DFT results

cesium thallium aluminum oxide CsTlAl2O4 (F-43m, no. 216) | HSE06 | calculated band gap 4.56 eV
CsCuH2 (C2/c) | a learned potential, on a structure that the potential relaxed and DFT didn't | volume by a learned potential, on a structure that it relaxed and DFT didn't 18.79 Å³ per atom | formation energy by a learned potential, on a structure that it relaxed and DFT didn't -0.174 eV per atom | energy above rivals by a learned potential, on a structure that it relaxed and DFT didn't -36 meV per atom
Na5O8SV (P2_1, no. 4) | r2SCAN | formation energy -2.13 eV/atom
Cs4Sr(O2)3 (P-6m2) | r2SCAN | volume 28.1 Å³/atom
AlISe (Pmn2_1, no. 31) | PBE | net magnetic moment 0.00 μB/atom
LiY2CuGe2 (P21/m) | r2SCAN | volume 19.3 Å³/atom
Cl2Fe4O5 (Immm, no. 71) | r2SCAN+U+rVV10 | net magnetic moment 0.00 μB/atom
Cs4CaNi3F12 (R-3m) | r2SCAN+U (remark: the magnetic order is undecided) | net magnetic moment 0.30 μB/atom